Formula, Symmetry, Case, Method, Remark, Result
TiCo2Al, -, "(100) film, about 9 Å thick (on the ordered crystal's own axes), with Ni for the outermost Al", PBEsol, -, mean distance to the closest neighbouring atom 2.367 Å; distance between the outermost atomic planes 7.660 Å; d_NN between a substituted site and the rest of the film 2.409 Å
orthorhombic LiBC2O4F2, No. 63, "point defect V_O⁰ (site 1 of 2), 40-atom supercell, elemental reference states", r2SCAN, -, defect formation enthalpy ΔH_f 5.0 eV
TaCu2Al, P4mm, "(110) surface, 6.0 Å film", WC, doubtful: it includes the strain energy of another functional's geometry, surface formation energy 2.3 J m-2
Y3Fe2Co6Ni, C2/m, "neutral Y-on-Co antisite, 36-atom cell", r2SCAN, -, average nearest-neighbor outward relaxation at the defect site 0.148 Å; largest displacement of a host atom 0.260 Å